First-principles data

Task: estimate the DFT-r2SCAN result for TaNb3C2As2 [P3m1].
Answer: mean Bader atomic volume of tantalum 12.4 Å^3, mean Bader atomic volume of niobium 12.5 Å^3, mean Bader atomic volume of carbon 11.9 Å^3 and mean Bader atomic volume of arsenic 20.4 Å^3